polar Pca2₁ phase of ZrO2 with 6.25 cat.% Ti, fully relaxed, single Zr30Ti2O64 SQS / r2SCAN+rVV10 / effective coordination number of Ti 5.7 / mean bond length of Ti 2.005 Å / effective coordination number of Zr 6.7 / mean bond length of Zr 2.143 Å / effective coordination number of O 3.4 / mean bond length of O 2.132 Å
perovskite SrTiO3, (110) film at +0.5% biaxial strain, space group P1 / r2SCAN+rVV10 (remark: not checked against measurements; its symmetry isn't settled) / effective coordination number of Ti 5.9 / largest displacement of Ti from its ideal site 0.08 Å / largest displacement of O from its ideal site 0.12 Å